First-principles data

Task: estimate the r2SCAN result for tetragonal BiSn$_{3}$Mg$_{4}$Ba$_{2}$ [P$\bar{4}$m2] (remark: metallic, and in good metals electrons carry most of the heat).
Answer: bulk over shear modulus 1.67, longitudinal sound speed 3.72 km/s, transverse sound speed 2.15 km/s, mean sound speed 2.38 km/s, Debye temperature 229 K and minimum lattice thermal conductivity 0.46 W/(m K)

Task: estimate the r2SCAN result for tetragonal Al$_{4}$Au$_{2}$LaSi [P4/nmm] (remark: metallic, and in good metals electrons carry most of the heat).
Answer: bulk over shear modulus 1.81, longitudinal sound speed 5.12 km/s, transverse sound speed 2.89 km/s, mean sound speed 3.21 km/s, Debye temperature 357 K and minimum lattice thermal conductivity 0.85 W/(m K)

Task: estimate the r2SCAN result for β-magnesium sulfate.
Answer: bulk over shear modulus 1.02, longitudinal sound speed 5.54 km/s, transverse sound speed 3.61 km/s, mean sound speed 3.96 km/s, Debye temperature 520 K and minimum lattice thermal conductivity 1.4 W/(m K)

Task: estimate the r2SCAN result for FeCo3 [Imma] (remark: metallic, and in good metals electrons carry most of the heat).
Answer: bulk over shear modulus 1.83, longitudinal sound speed 6.37 km/s, transverse sound speed 3.58 km/s, mean sound speed 3.99 km/s, Debye temperature 531 K and minimum lattice thermal conductivity 1.5 W/(m K)

Q: What does r²SCAN+U give for monoclinic PtNiCa$_{2}$O$_{6}$ [P2$_{1}$/c] (remark: metallic, and in good metals electrons carry most of the heat)?
A: The bulk over shear modulus is 2.56, the longitudinal sound speed is 5.86 km/s, the transverse sound speed is 2.97 km/s, the mean sound speed is 3.33 km/s, the Debye temperature is 442 K and the minimum lattice thermal conductivity is 1.3 W/(m K).

Q: What does r2SCAN give for orthorhombic LaSr$_{2}$Si$_{4}$ [Immm] (remark: metallic, and in good metals electrons carry most of the heat)?
A: The bulk over shear modulus is 1.40, the longitudinal sound speed is 5.29 km/s, the transverse sound speed is 3.20 km/s, the mean sound speed is 3.54 km/s, the Debye temperature is 361 K and the minimum lattice thermal conductivity is 0.77 W/(m K).

Task: estimate the r2SCAN result for monoclinic IrCa$_{2}$Si$_{2}$ [C2/m] (remark: metallic, and in good metals electrons carry most of the heat).
Answer: bulk over shear modulus 1.39, longitudinal sound speed 5.17 km/s, transverse sound speed 3.13 km/s, mean sound speed 3.46 km/s, Debye temperature 377 K and minimum lattice thermal conductivity 0.85 W/(m K)

Task: estimate the r2SCAN result for LaTa3O9 [C2/m].
Answer: bulk over shear modulus 2.38, longitudinal sound speed 6.78 km/s, transverse sound speed 3.52 km/s, mean sound speed 3.94 km/s, Debye temperature 486 K and minimum lattice thermal conductivity 1.3 W/(m K)

Q: What does r2SCAN give for Ca2AgZn [P21/m] (remark: metallic, and in good metals electrons carry most of the heat)?
A: The bulk over shear modulus is 2.50, the longitudinal sound speed is 3.75 km/s, the transverse sound speed is 1.92 km/s, the mean sound speed is 2.15 km/s, the Debye temperature is 214 K and the minimum lattice thermal conductivity is 0.47 W/(m K).

Task: estimate the r2SCAN result for Y2In5Ga [Pbam] (remark: metallic, and in good metals electrons carry most of the heat).
Answer: bulk over shear modulus 2.08, longitudinal sound speed 3.77 km/s, transverse sound speed 2.04 km/s, mean sound speed 2.27 km/s, Debye temperature 236 K and minimum lattice thermal conductivity 0.53 W/(m K)

Q: What does r2SCAN give for Ta3Cr2Ru [P4/mmm] (remark: metallic, and in good metals electrons carry most of the heat)?
A: The bulk over shear modulus is 2.49, the longitudinal sound speed is 5.16 km/s, the transverse sound speed is 2.64 km/s, the mean sound speed is 2.96 km/s, the Debye temperature is 356 K and the minimum lattice thermal conductivity is 0.95 W/(m K).

Q: What does r2SCAN give for monoclinic Sc$_{6}$SiP$_{2}$Se$_{3}$ [C2/m] (remark: metallic, and in good metals electrons carry most of the heat)?
A: The bulk over shear modulus is 1.47, the longitudinal sound speed is 6.43 km/s, the transverse sound speed is 3.84 km/s, the mean sound speed is 4.25 km/s, the Debye temperature is 467 K and the minimum lattice thermal conductivity is 1.1 W/(m K).

Q: What does r2SCAN give for La2MgIr4Si3 [P-4m2] (remark: metallic, and in good metals electrons carry most of the heat)?
A: The bulk over shear modulus is 3.27, the longitudinal sound speed is 4.58 km/s, the transverse sound speed is 2.14 km/s, the mean sound speed is 2.40 km/s, the Debye temperature is 273 K and the minimum lattice thermal conductivity is 0.72 W/(m K).

Task: estimate the r2SCAN result for Mg4In5Al [P4/m] (remark: metallic, and in good metals electrons carry most of the heat).
Answer: bulk over shear modulus 3.18, longitudinal sound speed 3.63 km/s, transverse sound speed 1.71 km/s, mean sound speed 1.92 km/s, Debye temperature 203 K and minimum lattice thermal conductivity 0.49 W/(m K)

Q: What does r2SCAN give for tetragonal AlSr$_{2}$O$_{4}$ [I4/mmm] (remark: metallic, and in good metals electrons carry most of the heat)?
A: The bulk over shear modulus is 1.96, the longitudinal sound speed is 6.55 km/s, the transverse sound speed is 3.61 km/s, the mean sound speed is 4.02 km/s, the Debye temperature is 511 K and the minimum lattice thermal conductivity is 1.4 W/(m K).

Task: estimate the r2SCAN result for monoclinic SnZnO$_{2}$ [C2/m].
Answer: bulk over shear modulus 3.00, longitudinal sound speed 3.43 km/s, transverse sound speed 1.65 km/s, mean sound speed 1.85 km/s, Debye temperature 222 K and minimum lattice thermal conductivity 0.61 W/(m K)